DFT results

DFT (PBEsol) gives Mg₃PbSn₂Se₆ (C2/m) (remark: doubtful: it includes the strain energy of another functional's geometry) a ΔE_mix vs. R3̄m PbMgSe₂ and R3̄m SnMgSe₂ of 0.639 meV atom⁻¹.